| Formula | Symmetry | Theory | Result | experiment |
|---|---|---|---|---|
| ZnYCsTe3 | Cmcm | r2SCAN | volumetric mass density 5.02 g/cc; energy above the lowest-energy combination of other phases -23 meV atom⁻¹; crystal binding energy relative to isolated atoms 3.50 eV per atom | density 5.229 g/cm³ (orthorhombic, 153 K, X-ray density) |
| HfMgLi2O4 | I-4m2 | PBE | magnetic moment per atom 0.00 Bohr magnetons per atom | - |
| CrMnNaO4 | Pnma | r2SCAN+U | maximum magnetic moment on an individual atom 2.59 Bohr magnetons; net magnetization 0.00 T; ferromagnetic stabilization energy relative to the lowest competing magnetic order -8 meV per magnetic atom | - |
| Ir4B5 | C2/m | PBE | heat of formation -0.14 eV per atom | - |
| RbMnF6 | Fm-3m | r2SCAN+U | cell volume per atom 23.7 Å³/atom | - |
| LaSe2 | P2_1/c | r2SCAN | volumetric mass density 6.23 g/cc; energy above the lowest-energy combination of other phases -7 meV atom⁻¹; crystal binding energy relative to isolated atoms 5.02 eV per atom | - |
| CrVO4-type TiPO4 | - | HSE06 | computed band-gap energy 3.13 eV | - |
| Mg2Sr2LiN3 | P6_3/mmc | PBE | heat of formation -0.56 eV per atom | - |
| VNiO4 | Cmcm | r2SCAN+U | heat of formation -1.69 eV per atom | - |
| Bi2HBO5 | Cm | r2SCAN | cell volume per atom 12.9 Å³/atom | - |
| inverse spinel MnCo2O4 | Imma | r2SCAN+U | volumetric mass density 5.42 g/cc; energy above the lowest-energy combination of other phases 9 meV atom⁻¹ | - |
| Co3H | Immm | r2SCAN | cell volume per atom 8.5 Å³/atom | - |
| Pd8B | P-3m1 | r2SCAN | heat of formation -0.12 eV per atom | - |
| L12 GaFe3 | Pm-3m | PBE | magnetic moment per atom 1.74 Bohr magnetons per atom | - |
| tetragonal Fe2As | P4/nmm | r2SCAN | heat of formation 0.09 eV per atom | - |
| AuCdRbSe2 | Cmme | HSE06 | computed minimum vertical gap between the valence and conduction bands 2.88 eV | - |